Computed values

| formula | system | method | remark | result |
|---|---|---|---|---|
| Zr-on-Si substitution near the interface between an orthorhombic Hf0.5Zr0.5O2(100) overlayer and amorphous SiO2 | 1.5 Å into the amorphous SiO2 from interface 1, at a site bonded to 4 O | HSE | one site in one model; one charge is only metastable; this method missed its lab check | (-1/-2) charge transition level above the VBM of orthorhombic Hf0.5Zr0.5O2 5.74 eV; depth of the (-1/-2) trap level below the conduction band edge of orthorhombic Hf0.5Zr0.5O2 -0.18 eV; thermodynamic transition level ε(-1/-2) relative to the valence band maximum of amorphous SiO2 6.27 eV; thermodynamic transition level (-1/-2), energy below the conduction band minimum of amorphous SiO2 1.20 eV |
| complex of one oxygen vacancy and 2 hydrogen atoms near the interface of orthorhombic-phase Hf0.5Zr0.5O2(100) on amorphous Al2O3 | 0.0 Å into the amorphous Al2O3 from interface 1 | r²SCAN | one site in one model; a metastable level in HSE06; the same calculation in HSE06 missed its lab check | (+1/0) charge transition level above the VBM of orthorhombic Hf0.5Zr0.5O2 2.40 eV |